PBEsol predicts that Lu₂Al₂GaN₅ (R-3m, no. 166) (-1.2% uniaxial strain along [1-100]) (remark: without LO-TO splitting) has a maximum zone-center phonon frequency (no LO-TO splitting) of 711 cm-1. HSE06 predicts that HfPd₅ (P2/m, no. 10) has a DOS within ~0.4 eV of EF of 0.270 states/eV per atom. MEAM (force field) gives Pd3Cu5 (Cmmm) a mean atomic volume of 12.4 Å^3/atom. HSE06+D3(BJ) predicts that HfV₂S₆ (P-31m, no. 162) has a total magnetic moment per atom of 0.22 Bohr magnetons per atom. HSE06 gives Ag₂TeI₄ (I4/m, no. 87) a computed smallest direct gap of 2.482 eV. BEEF-vdW predicts that WRh₂Cu (I4/mmm, no. 139) has a DOS within ~0.2 eV of EF of 0.482 states/eV per atom and a mean Fermi velocity ⟨vF⟩ of 5.252 10⁵ m/s. GAM gives V2C (R-3m) (on the lattice of Mo2C) (remark: without LO-TO splitting) a maximum zone-center phonon frequency (no LO-TO splitting) of 602 cm-1. MACE-MPA-0 (machine-learned potential) predicts that ZrFeNiSi₂ (I-4m2, no. 119) has a bulk modulus B of 166 GPa.